Q: What does PBE+D3(BJ) give for Sn2SSe3 (P3m1) (on the lattice of Pt2SSe3)?
A: The average nearest-neighbor distance is 2.605 Å and the average Sn-site bond length (6 nearest neighbors) is 2.613 Å.

Task: estimate the GGA-PBE result for SnPbO3 (Pm-3m, no. 221) (using the BaSnO3 cell parameters).
Answer: average nearest-neighbor distance 2.268 Å and average Pb-site bond length (12 nearest neighbors) 2.962 Å

Q: What does DFT-LDA give for cubic MoZnSr2O6 (under uniaxial strain of +2% in the [001] direction, other dimensions fixed)?
A: The average nearest-neighbor distance is 2.076 Å, the shortest O nearest-neighbour distance is 1.886 Å and the distance from O to its farthest first-shell neighbor is 2.076 Å.

Q: What does r²SCAN give for WTi2Si2Ge4 (C2, no. 5) (under uniaxial strain of +2.4% in the [010] direction, other dimensions fixed)?
A: The average nearest-neighbor distance is 2.603 Å, the shortest W nearest-neighbour distance is 2.604 Å and the distance from W to its farthest first-shell neighbor is 2.877 Å.

Q: What does r²SCAN give for HfTa2MoC4 (R3m) (+3% uniaxial strain along [1-100], other dimensions held)?
A: The average nearest-neighbor distance is 2.238 Å, the shortest Hf nearest-neighbour distance is 2.280 Å and the distance from Hf to its farthest first-shell neighbor is 2.335 Å.

Task: estimate the r²SCAN result for Sc3Ge2N3O4 (I-4m2, no. 119) (using the Sc3Si2N3O4 cell parameters).
Answer: average nearest-neighbor distance 1.889 Å and average Ge-site bond length (5 nearest neighbors) 1.781 Å

Task: estimate the GGA-PBE result for Li3AsO4 (Pnma, no. 62) (using the Li3PO4 cell parameters).
Answer: average nearest-neighbor distance 1.775 Å and average As-site bond length (4 nearest neighbors) 1.710 Å

Q: What does GGA-PBEsol give for Li2AgNaH8N4 (C2, no. 5) (under uniaxial strain of +3.6% in the [001] direction, other dimensions fixed)?
A: The average nearest-neighbor distance is 1.309 Å, the shortest N nearest-neighbour distance is 1.031 Å and the distance from N to its farthest first-shell neighbor is 1.039 Å.

Q: What does GGA-PBE give for AlCoMnSi (F-43m, no. 216) (under uniaxial strain of +1.5% in the [111] direction, other dimensions fixed)?
A: The average nearest-neighbor distance is 2.444 Å, the shortest Al nearest-neighbour distance is 2.447 Å and the distance from Al to its farthest first-shell neighbor is 2.472 Å.

Task: estimate the GGA-PBEsol result for 39R-SiC (+4.5% (0001) biaxial strain, out-of-plane dimension fixed).
Answer: average nearest-neighbor distance 1.908 Å, shortest C nearest-neighbour distance 1.906 Å and distance from C to its farthest first-shell neighbor 1.958 Å

Q: What does GGA-PBEsol give for La2MgGe2 (P4/mbm, no. 127) (under uniaxial strain of -3% in the [110] direction, other dimensions fixed)?
A: The average nearest-neighbor distance is 2.822 Å, the shortest La nearest-neighbour distance is 3.044 Å and the distance from La to its farthest first-shell neighbor is 3.884 Å.

Q: What does GGA-PBE give for Ga5Sb4Bi (I-4m2, no. 119) (using the In5Sb4Bi cell parameters)?
A: The average nearest-neighbor distance is 2.885 Å and the average Ga-site bond length (4 nearest neighbors) is 2.892 Å.